At the r²SCAN+U+rVV10 level, K2NiBrCl4 [P4/mmm] shows a formation energy of -1.4 eV atom⁻¹.

At the r2SCAN meta-GGA level, ScTc2As [Cmcm] shows a formation energy of -0.4 eV atom⁻¹.

At the DFT (PBEsol) level, FrRbHfF6 [R3] shows a formation energy of -3.4 eV atom⁻¹.

According to r2SCAN meta-GGA, LaAsS [Pnma] has a formation energy of -1.9 eV atom⁻¹.

At the r²SCAN+U level, Ag2NiF6 [C2/m] shows a formation energy of -1.6 eV atom⁻¹.

According to r²SCAN+D4, Hg3Te2Br2 [I213] has a formation energy of -0.4 eV atom⁻¹.

According to HSE06 hybrid DFT, Ba2ThZrO6 [Fm-3m] has a formation energy of -3.4 eV atom⁻¹.

At the r2SCAN meta-GGA level, Ta2S3 [P-31m] shows a formation energy of -1.2 eV atom⁻¹.

According to r2SCAN meta-GGA, Ta2MnB2 [P4/mbm] has a formation energy of -0.7 eV atom⁻¹.

According to DFT (PBE), Ti3Ga [Pm-3n] has a formation energy of -0.3 eV atom⁻¹.

According to DFT (PBE), BeCN2 [I-43m] has a formation energy of -0.4 eV atom⁻¹.

According to r²SCAN+D4, SiI2 [P-1] has a formation energy of -0.3 eV atom⁻¹.

According to DFT (PBE), NbCuAl [Cmcm] has a formation energy of -0.3 eV atom⁻¹.

At the r2SCAN meta-GGA level, Cs2Fe2O3F2 [R32] shows a formation energy of -2.2 eV atom⁻¹.

According to DFT (PBE), TaPt3 [Pmmn] has a formation energy of -0.7 eV atom⁻¹.

Measurements on BeBr2 (Ibam) find a formation enthalpy of -355.6 kJ/mol (298 K). According to HSE06+D3, BeBr2 [Pmc21] has a formation energy of -1.1 eV atom⁻¹.